Computed values

Task: estimate the B3LYP-D4/C-PCM with 12 explicit outer waters result for aqueous [Ce(SO4)2(OH)(H2O)5]²⁻ (dodecahedral, doublet, ligand bound by 2 sulfuryl O; ligand, in any protonation state: sulfate).
Answer: mean bond length from Ce to the ligand's sulfuryl O 2.430 Å, mean bond length from Ce to hydroxide 2.411 Å, mean bond length from Ce to water 2.652 Å, number of hydrogen bonds donated to the outer waters 5 and number of hydrogen bonds accepted from the outer waters 14